Calculated properties

With harmonic transition-state theory on RPBE//rev-vdW-DF2, we obtain for the cleavage of HF* to F* + H* on Mo(110) with a preadsorbed C adlayer of areal density 11.6 nm⁻² (1.12 nm² cell) (remark: the surface itself rearranges; the layer rearranges into a lower form than its reference; the layer has a lower arrangement that the search missed; counts from the reactant's rearranged layer; the search may have missed a lower arrangement of the layer; may include a further rebuilding of the surface) a log10 of the backward rate constant in s⁻¹ (300 °C, per site at unit coverages) of -6.1.
Calculations on MoOBr₄* → MoOBr₃* + Br* on the Si-terminated tetragonal MoSi₂(112) surface with harmonic transition-state theory on RPBE//rev-vdW-DF2 (remark: further bonds break past the saddle) yield a log10 of the backward rate constant in s⁻¹ (300 °C, per site at unit coverages) of -0.4 and a log10 of the reaction probability per collision from the gas (300 °C) of 0.0.
Calculations on SiH₂I₂(ads) → SiH₂I(ads) + I(ads) on Ni-terminated δ-Ni₂Si(100) (axes b < a < c) with harmonic transition-state theory on r2SCAN+rVV10//rev-vdW-DF2 (remark: the same calculation in rev-vdW-DF2 missed its lab check on barriers; a pose with a barely broken bond is lower; it probably has a faster way to split) yield a log10 of the backward rate constant in s⁻¹ (300 °C, per site at unit coverages) of -1.4.
Calculations on the conversion of cyclo[CH₂CH₂CHCHCH₂CHCHCH]* to cyclo[CH₂CHCHCHCH₂CHCHCH]* + H* over PtSi(011) (Si-terminated, axes chosen so that b < a < c) with harmonic transition-state theory on optB88-vdW//rev-vdW-DF2 (remark: the same calculation in rev-vdW-DF2 missed its lab check on barriers) yield a log10 of the backward rate constant in s⁻¹ (300 °C, per site at unit coverages) of 2.8.
Calculations on CHOH* → COH* + H* on Ru(10-11) with harmonic transition-state theory on rev-vdW-DF2 (remark: this method missed its lab check on barriers) yield a log10 of the backward rate constant in s⁻¹ (300 °C, per site at unit coverages) of 1.7.
With harmonic transition-state theory on rev-vdW-DF2, we obtain for the reaction MoCl5* → MoCl4* + Cl* on Si-terminated Mo5Si3(110) (remark: this method missed its lab check on barriers; a bond is so stretched that an adsorbate may be little more than its pieces; it probably has a faster way to split) a log10 of the backward rate constant in s⁻¹ (300 °C, per site at unit coverages) of 1.2.
With harmonic transition-state theory on optB88-vdW//rev-vdW-DF2, we obtain for the reaction Al(acac)Cl2* → Al(acac)Cl* + Cl* on Al-terminated θ-CuAl2(001) (acac: acetylacetonate) (remark: the same calculation in rev-vdW-DF2 missed its lab check on barriers; the surface itself rearranges) a log10 of the backward rate constant in s⁻¹ (300 °C, per site at unit coverages) of 8.6.
With harmonic transition-state theory on r2SCAN+rVV10//rev-vdW-DF2, we obtain for the step in which surface-bound Al(N(CH₃)₂)3 and TiF₄ react to leave Al(N(CH₃)₂)3F and TiF₃ bound to the aluminum-terminated (110) face of gamma-TiAl (remark: the same calculation in rev-vdW-DF2 missed its lab check on barriers; the energy of spin polarization is rev-vdW-DF2's; the slab's lower magnetic state isn't used) a log10 of the backward rate constant in s⁻¹ (300 °C, per site at unit coverages) of 9.3.
With harmonic transition-state theory on r2SCAN+rVV10//rev-vdW-DF2, we obtain for the elementary step CH₂CC* + * → CHCC* + H* on TaSi₂(10-12) with Si termination (remark: the same calculation in rev-vdW-DF2 missed its lab check on barriers; the surface itself rearranges) a log10 of the backward rate constant in s⁻¹ (300 °C, per site at unit coverages) of 3.6.
With harmonic transition-state theory on r2SCAN+rVV10//rev-vdW-DF2, we obtain for the elementary step Rh(C₂H₅)F₅* + * → RhF₅* + C₂H₅* on Rh(111) (remark: the same calculation in rev-vdW-DF2 missed its lab check on barriers; may be too high, as its change with spin is borrowed; a much lower path may exist; the slab's lower magnetic state isn't used) a log10 of the backward rate constant in s⁻¹ (300 °C, per site at unit coverages) of -4.2.
With harmonic transition-state theory on r2SCAN+rVV10//rev-vdW-DF2, we obtain for the reaction WBr5* + SiI3* → WBr4* + SiBrI3* on Si-terminated tetragonal WSi2(112) (remark: the same calculation in rev-vdW-DF2 missed its lab check on barriers; the surface itself rearranges; an adsorbate has partly split; only an estimate, as no saddle converged) a log10 of the backward rate constant in s⁻¹ (300 °C, per site at unit coverages) of 2.4.
Calculations on the elementary step CH₃I* + * → CH₃* + I* on NiSi₂(111) with Si termination with harmonic transition-state theory on RPBE//rev-vdW-DF2 yield a log10 of the backward rate constant in s⁻¹ (300 °C, per site at unit coverages) of -9.4 and a log10 of the reaction probability per collision from the gas (300 °C) of -10.8.
With harmonic transition-state theory on optB88-vdW//rev-vdW-DF2, we obtain for the RhSi(011) surface process Si₂H₆* + Cl* → SiH₃SiH₂* + HCl* (terminating layer Si, MnP-type crystal, axis order b < a < c) (remark: the same calculation in rev-vdW-DF2 missed its lab check on barriers; an adsorbate has partly split; further bonds break past the saddle) a log10 of the backward rate constant in s⁻¹ (300 °C, per site at unit coverages) of 4.9.
With harmonic transition-state theory on RPBE//rev-vdW-DF2, we obtain for the reaction Al(CH3CH(CH2)CH3)3* + Ta(CH3)3Cl2* → Al(CH3CH(CH2)CH3)3Cl* + Ta(CH3)3Cl* on Al-terminated Al3Ta(110) a log10 of the backward rate constant in s⁻¹ (300 °C, per site at unit coverages) of -3.5.
With harmonic transition-state theory on r2SCAN+rVV10//rev-vdW-DF2, we obtain for the reaction cyclo[CH(SiI3)CHCHCHCH]* → cyclo[CH(SiI2)CHCHCHCH]* + I* on Co/Si-terminated CoSi(100) (remark: the same calculation in rev-vdW-DF2 missed its lab check on barriers; a bond is so stretched that an adsorbate may be little more than its pieces; the barrier may be too low, as DFT didn't follow the whole path; the slab's lower magnetic state isn't used) a log10 of the backward rate constant in s⁻¹ (300 °C, per site at unit coverages) of -9.2.
With harmonic transition-state theory on optB88-vdW//rev-vdW-DF2, we obtain for the reaction Rh(C2H5)F5* → Rh(C2H4)F5* + H* on Al/Rh-terminated RhAl(110) (remark: the same calculation in rev-vdW-DF2 missed its lab check on barriers; only an estimate, as no saddle converged; a reactant or product has no intact minimum) a log10 of the backward rate constant in s⁻¹ (300 °C, per site at unit coverages) of 3.6.